When S_i in titanium disilicide (TiSi2) in Fddd (competing low-energy geometry, S_Si plus the kicked-out Si in an off-lattice position, S coordination: 5 Ti + 6 Si, d(S–nearest ideal Si site) = 0.04 Å) is calculated with r2SCAN meta-GGA, the lowest of the three local vibrational mode energies of S (host atoms fixed) is 28 meV, the S LVM energy (middle of 3 modes, fixed host) is 29 meV and the highest vibrational mode energy ħω of S (host atoms fixed) is 36 meV.